Calculated properties

When barium strontium ruthenium germanide (BaSrRu2Ge2) (P4mm) is calculated with r2SCAN, the bulk resistivity times mean free path along the axis where the product is largest is 65.7 ×10⁻¹⁶ Ω m².
When CuMg6CoO8 (P4/mmm) is calculated with r2SCAN+U, the unscreened intraband plasma energy is 1.78 eV, the minimum Drude plasma frequency over polarization directions is 0.51 eV, the first (lowest) plasmon energy is 1.28 eV, the width of the transparent region above the plasmon frequency is 4.01 eV, the solar absorptivity of the opaque material is 81 % and the daylight transmission at 10 nm thickness is 91 %.
When the Sc-Zr-Ir compound Sc2ZrIr3 (Cmmm) is calculated with r2SCAN, the volume-normalized absorption cross section of a small nanosphere in water (400–700 nm) is 16 μm²/μm³ and the volume-normalized absorption cross section of a small nanosphere in water (700–1350 nm) is 4.4 μm²/μm³.
We ran r2SCAN on the Sr-Zn-In compound Sr2Zn15In2 (R-3m) and found that its electric field gradient (EFG) Vzz at strontium nuclei is 0.25 ×10²¹ V/m², its (Vxx − Vyy)/Vzz at the Sr site is 0.00, its modulus of the strontium nuclear quadrupole coupling e²Qq/h is 1.86 MHz, its position of the highest-frequency peak in the strontium NQR spectrum is 0.311 MHz, its electric field gradient (EFG) Vzz at indium nuclei is -7.30 ×10²¹ V/m² and its (Vxx − Vyy)/Vzz at the In site is 0.00.
When barium ruthenium fluoride (BaRuF6) (R-3m) is calculated with r2SCAN, the electron DOS effective mass is 16 m0, the 300 K effective density of conduction-band states NC is 1.7e+21 cm⁻³, the E(next same-spin CB) − E(lowest CB) is 0.00 eV, the hole effective mass is 37 m0, the m*_DOS,h is 19 m0 and the effective valence band density of states (300 K) is 2e+21 cm⁻³.
We ran HSE06 on nickel tin selenide (NiSnSe) (P2_13) and found that its calculated fundamental gap including spin–orbit effects is 0.00 eV.
When Li6CuB4O10 (P-1) is calculated with HSE06, the calculated electronic band gap is 3.97 eV.
When Na2USiO6 (P4_2/m) is calculated with r2SCAN, the VB1–VB2 splitting is 0.00 eV.
We ran r2SCAN on yttrium ruthenium platinum silicide (Y2Ru3PtSi4) (P-4m2) and found that its reflectivity for light of wavelength 450 nm is 41 %, its reflectivity for light of wavelength 550 nm is 49 %, its reflectivity for light of wavelength 633 nm is 48 % and its reflectivity for light of wavelength 650 nm is 49 %.
We ran r2SCAN on hafnium tin carbide (Hf6SnC) (R-3) and found that its unscreened intraband plasma energy is 2.45 eV, its minimum Drude plasma frequency over polarization directions is 2.29 eV, its first (lowest) plasmon energy is 16.60 eV, its solar absorptivity of the opaque material is 48 %, its daylight transmission at 10 nm thickness is 25 % and its width of the energy range where the principal components of Re ε differ in sign is 0.00 eV.
We ran r2SCAN on palladium platinum arsenide (Pd3PtAs2) (Cmc2_1) and found that its ε2 at 0.5 eV excluding the intraband (Drude) term is 79, its ε2 at 0.75 eV excluding the intraband (Drude) term is 61, its ε2 at 1 eV excluding the intraband (Drude) term is 42, its ε2 at 1.25 eV excluding the intraband (Drude) term is 41, its ε2 at 1.5 eV excluding the intraband (Drude) term is 31 and its ε2 at 2 eV excluding the intraband (Drude) term is 20.
When the V-Pd-Zn compound V2Pd8Zn (C2/m) is calculated with r2SCAN, the maximum spin moment within an atomic sphere is 1.54 μB.